First-principles data

Ga₈ZnY₂ (space group #123)
functional: r²SCAN
ε2 at 3 eV excluding the intraband (Drude) term: 14
ε2 at 5 eV excluding the intraband (Drude) term: 6.8

Zn₂CaGe₂ (space group #12)
functional: r²SCAN
unscreened plasma frequency: 1.80 eV
rms band velocity at the Fermi level: 4.69 ×10⁵ m/s
λ × ρ0: 77.7 ×10⁻¹⁶ Ω m²
ħω_p,min: 1.63 eV
largest principal plasma frequency: 1.98 eV
resistivity–mean free path product along the best axis: 68.5 ×10⁻¹⁶ Ω m²